Within LAK, BeZn4S3Se2 (R3m) is found to have a conduction-band effective mass of 0.22 m_e.
Ge2ZrSnO6 (Pm) was studied in DFT (PBEsol), where its conduction-band effective mass equals 0.72 m_e.
Within DFT (PBEsol), AgRb₂P (Cmcm, no. 63) is found to have a conduction-band effective mass of 0.37 m_e.
Within DFT (LDA), La₂Te₂S (R3̄m, no. 166) (biaxial ε∥ = +3%, (0001) plane) is found to have a conduction-band effective mass of 0.71 m_e.
Within DFT (r2SCAN), TlPbIBr2 (Cmc21) (on the lattice of CsPbIBr2) (remark: doubtful) is found to have a conduction-band effective mass of 0.48 m_e.
Bi₄MgO₈ (P1̄, no. 2) was studied in WC, where its conduction-band effective mass equals 0.65 m_e.
Within WC, MnWO₄ (manganese tungstate) (P2/c, no. 13) is found to have a conduction-band effective mass of 1.71 m_e.
ZnPbTe₂ (R3m, no. 160) (biaxial ε∥ = +2%, (0001) plane) was studied in SG4, where its conduction-band effective mass equals 0.22 m_e.